Simulation summary

monoclinic auric chloride [P21/c, No. 14], +1.5% [001]/[010] shear strain by M08-HX -> calculated band gap 5.0 eV
hexagonal ReSTe [P63mc, No. 186] by rev-vdW-DF2 -> lowest optical phonon at the zone centre (negative if imaginary) 20.35 cm⁻¹